DFT results

Formula	Space group	System	Method	Remark	Result	experiment
orthorhombic WMoTe₄	Pmma, #51	-	HSE06@PBE	-	calculated electronic band gap 1.15 eV	-
monoclinic hafnium titanate	P2₁/m, #11	-	LDA+U	-	V/N 18.3 Å^3/atom	-
tetragonal gallium antimonide	P4/mmm, #123	-	PBEsol+D3(BJ)	-	calculated electronic band gap 0.00 eV	GaSb (cubic, F-43m): band gap 0.72 eV (300 K)
orthorhombic ThFeB₄	Cmmm, #65	-	SCAN	-	calculated electronic band gap 0.00 eV	-
tetragonal Sc₅N₄P	I4/m, #87	(001) face, 7.1 Å film	DFT-PBE	-	density of states within about 0.2 eV of the Fermi energy 0.023 states/eV per atom	-
NbN	-	(11-20) film, about 9 Å thick	DFT-PBE	-	unit-cell edge length a 2.881 Å; unit-cell edge length b 5.127 Å; ⟨d_NN⟩ 2.159 Å; separation of the outermost nuclei along the surface normal 7.210 Å	-
tetragonal ZnCdTe₂	P-4m2, #115	-	DFT (LDA)	-	density ρ 6.031 g/cm3; ⟨d_NN⟩ 2.651 Å; average distance from Cd to its 4 nearest neighbors 2.759 Å; average distance from Zn to its 4 nearest neighbors 2.615 Å	-
monoclinic KAgO₂	P2₁/c, #14	(010) face, 3.7 Å film	HSE06@PBE	-	calculated electronic band gap 2.96 eV	-
R8 tin	-	(11-20) face, 12.7 Å film, hydrogen-capped	DFT-PBEsol	-	CBM depth below vacuum 4.28 eV	-
tetragonal SrLaBi	I4/mmm, #139	-	PET-OMat-S (machine-learned potential)	-	bulk modulus B 30 GPa	-
SnPtS3Se	Pm	V substituting for Sn, 1 in 4	SevenNet-l3i5+D3(BJ) (machine-learned potential)	-	substitution energy E_sub -0.95 eV	-
monoclinic In₂Ga₄Se₃S₃	Cm, #8	-	PBE+D3(BJ)	-	V/N 24.6 Å^3/atom	-
tetragonal Co₂ZrSi₂	I4/mmm, #139	-	DFT-PBEsol	-	formation energy -0.87 eV/atom	-
Fe3Ge	Pm-3m	(111) surface, 8.4 Å film	DFT-PBE	-	surface energy 1.53 J/m2	-
cubic Laves phase NbCr₂	-	W_Nb center, 1 in 8	RPBE	doubtful: it includes the strain energy of another functional's geometry	substitution energy E_sub 0.39 eV	-
trigonal Cu₆BrCl₅	P31m, #157	-	DFT-PBE	-	m_e* 0.21 m0	-
SrPbF4	R-3m	(11-20) surface, 8.4 Å film	DFT-PBE	-	surface energy 0.35 J/m2	-
4H-tin disulfide	-	atomically thin sheet, 1 layer	DFT (LDA)	-	CBM depth below vacuum 5.53 eV	SnS2 (P-3m1): electron affinity 4.16 eV (single crystal, 300 K, slight surface contamination, possible band bending, XPS and IPES)
tetragonal ThAu₂Al₂	P4/nmm, #129	neutral Au_Th center, 30-atom cell, from the pure elements	DFT-PBEsol	-	defect formation energy 3.75 eV	-
orthorhombic TiRuIrAl	Cmm2, #35	neutral Ir_Ti center, under +3.6% of biaxial strain in the (110) plane, 32-atom cell	DFT-PBEsol	-	mean outward NN displacement Δr around the defect -0.002 Å; maximum host-atom displacement 0.147 Å	-
hexagonal MgTiB₄	P6/mmm, #191	-	DFT (LDA)	-	density of states within about 0.2 eV of the Fermi energy 0.138 states/eV per atom; Hill-averaged shear modulus G_H 163.5 GPa; Hill-averaged Young's modulus 386.5 GPa; elastic constant C11 599.8 GPa; elastic constant C12 50.07 GPa; elastic constant C13 51.53 GPa	-
Ba4SeS7	P1	-	WC	doubtful	m_e* 0.29 m0	-
monoclinic TiTaAl₆	C2/m, #12	(010) face, 5.7 Å film	DFT-PBEsol	-	surface energy 2.09 J/m2	-
monoclinic In₄Te₃S	Pm, #6	-	PBE+D3(BJ)	-	average distance from Te to its 3 nearest neighbors 2.843 Å	-